We ran WC+SOC on the (111) face-centered cubic gold surface (4.7 Å thick) and found that its electronic DOS in a window of about ±0.2 eV centered on the Fermi energy is 0.331 states/eV per atom.

When MgCuO2 (I41/amd, tetragonal) is calculated with LDA, the volume is 9.1 Å3/atom.

We ran PBE on the (110) InBTeF4 surface (F-43m, cubic) (5.4 Å thick) (remark: doubtful: the cells may differ in a second way, such as a distortion that only some of them made, so their differences needn't come from the stated change) and found that its surface energy is -0.33 J/m².

When the (010) Mg2Bi surface (Amm2, orthorhombic) (7.1 Å thick) is calculated with PBEsol, the workfunction is 3.94 eV.

We ran MACE-MPA-0 (machine-learned potential) on ScVMnCo (P4mm, tetragonal) and found that its volume is 13.6 Å3/atom.

We ran PBE+D3(BJ) on a neutral Se interstitial in antifluorite Li2Se (Fm-3m) (48-atom cell) and found that its calculated widest band gap in the vicinity of the Fermi level is 2.143 eV and its calculated HOMO-LUMO gap is 2.143 eV.

We ran WC on HfZr2TiSi4 (Pm, monoclinic) and found that its electronic DOS in a window of about ±0.4 eV centered on the Fermi energy is 0.353 states/eV per atom.

When Sb_Ge in ordered TiSi0.5Ge0.5 (P2/m, monoclinic) ((001) biaxial strain ε_∥ = +1.5% (ordered-cell indexing), 1 of 6 sublattice sites) is calculated with PBE (remark: doubtful: it includes the strain energy of another functional's geometry), the substitution energy is 0.67 eV.

We ran rSCAN on neutral Va_Si (next to 2 Mo, 5 Si and 3 W) in ordered W0.5Mo0.5Si2 (Cmmm, orthorhombic) (36 atoms per supercell, pure elements as reference) (remark: doubtful: it includes the strain energy of another functional's geometry) and found that its E_f is 2.91 eV.

When neutral Cu_i in PtCuAl3 (P-3m1, trigonal) (30 atoms per supercell, pure elements as reference) is calculated with SevenNet-0 (machine-learned potential), the E_f is 0.02 eV.

When Sn2SiGeO8 (Imm2, orthorhombic) is calculated with MACE-MPA-0 (machine-learned potential), the isotropic shear modulus μ (Hill approximation) is 94.01 GPa, the Hill-averaged Young's modulus is 242.3 GPa, the maximum zone-centre vibrational frequency of the computational cell is 802.3 1/cm, the Poisson's ratio ν_H in the Hill approximation is 0.289, the polycrystalline longitudinal elastic wave velocity v_l is 7.254 km s⁻¹ and the transverse wave speed c_T in a polycrystalline solid is 3.955 km s⁻¹.

When the (110) surface of TiSi (Fm-3m) (10.7 Å film) is calculated with rev-vdW-DF2, the workfunction is 4.66 eV.

When neutral As_In (next to 1 As and 3 P) in In3Ga2P3As2 (Cm, monoclinic) (30 atoms per supercell, pure elements as reference) is calculated with PBEsol (remark: doubtful: it includes the strain energy of another functional's geometry), the E_f is 1.75 eV.

We ran r2SCAN on the (100) ThAgPO surface (P4/nmm, tetragonal) (7.9 Å thick) and found that its calculated E_g (direct) is 0.302 eV.

When Pb_Ta in Ti2VTa2C5 (R-3m, rhombohedral) (dopant: Pb, 16.7%) is calculated with r2SCAN, the electronic DOS in a window of about ±0.4 eV centered on the Fermi energy is 0.334 states/eV per atom.

We ran PBEsol on lithium metatitanate (C2/c, monoclinic) and found that its ⟨ε_∞⟩ is 5.309 and its orientationally averaged refractive index in the long-wavelength limit is 2.304.

We ran MACE-MPA-0 (machine-learned potential) on Ba_La in LaRu3Si2 (P6/mmm, hexagonal) (1 out of 9) and found that its substitution energy is 1.64 eV.

When the (110) chalcopyrite MgSnAs2 surface (4.3 Å thick) is calculated with PBE+D3, the ionisation energy is 5.42 eV.

We ran PBEsol on neutral Va_C in Ge5Si2C (P3m1, trigonal) (supercell of 32 atoms) and found that its electronic DOS in a window of about ±0.4 eV centered on the Fermi energy is 0.186 states/eV per atom.

We ran PBE on C_B in ScRh3B (Pm-3m, cubic) (dopant: C, 12.5%) and found that its electronic DOS in a window of about ±0.4 eV centered on the Fermi energy is 0.508 states/eV per atom.

We ran LDA on the (100) In2AlAs2Sb surface (Imm2, orthorhombic) (4.4 Å thick) and found that its ionisation energy is 5.25 eV.

When TiCr3Fe4S8 (P-3m1) is calculated with RPBE (remark: not the ground state; doubtful: the average over energy may be far from the value at the Fermi level itself, and can even change the other way), the spin polarization near E_F is -76.73 %.

We ran HSE06@PBE on theta-alumina and found that its calculated widest band gap in the vicinity of the Fermi level is 6.493 eV and its calculated HOMO-LUMO gap is 6.493 eV. When it is measured, the band gap is 7.4 eV (θ).

When the (100) surface of Mn2As (P4/nmm) (3.6 Å film) is calculated with PBEsol, the surface energy is 1.65 J/m².

We ran optB88-vdW on the (110) WMo2 surface (I4/mmm, tetragonal) (8.9 Å thick) and found that its electronic DOS in a window of about ±0.2 eV centered on the Fermi energy is 0.876 states/eV per atom.

When BiSbSeTe2 (R3m, rhombohedral) is calculated with HSEsol, the calculated band gap is 0.23 eV.

When the (110) MnZnPd2 surface (Pmmm, orthorhombic) (9.0 Å thick) is calculated with PBE, the workfunction is 4.59 eV.

When the (11-20) GeSi5 surface (P3m1, trigonal) (H-capped slab of thickness 3.9 Å) is calculated with PBEsol, the slab thickness between the outermost non-H nuclei is 1.954 Å and the minimum interatomic distance excluding H atoms is 2.340 Å.

When the (11-20) SnSi2Ge3 surface (P3m1, trigonal) (H-capped slab of thickness 6.0 Å) is calculated with LDA, the electron affinity χ is 3.41 eV.

We ran r2SCAN on Cl_Se in a sheet of ZrSnS2Se2 (dopant: Cl, 25%) (remark: doubtful) and found that its electronic DOS in a window of about ±0.4 eV centered on the Fermi energy is 0.178 states/eV per atom.

When neutral H_i in lithium bromide (I4/mmm, tetragonal) (biaxially strained by +2% in the (001) plane, supercell of 32 atoms, bromine-rich) is calculated with r²SCAN+D4 (remark: doubtful: it includes the strain energy of another functional's geometry), the E_f is 2.55 eV.

When indium oxide (C2/m, monoclinic) is calculated with PBE, the calculated band gap is 0.62 eV. In experiments on In2O3 (cubic, Ia-3), the band gap is 2.8 eV.